Rh$_2$PtCuAl$_4$ (C222) by rVV10 => density of states within about 0.2 eV of the Fermi level 0.313 states/eV per atom
Nb$_2$SbAu$_9$ (P$\bar{3}$m1) by GGA-PBEsol => bulk modulus 156 GPa
Ba2V2Se2OF2 (I4/mmm) by HSE (remark: not the ground state) => lowest optical phonon at the zone centre (negative if imaginary) 67.20 cm⁻¹
Cs$_2$ZnCl$_4$F (P4/mmm) by SevenNet-l3i5 (machine-learned potential) => volume 32.4 Å³/atom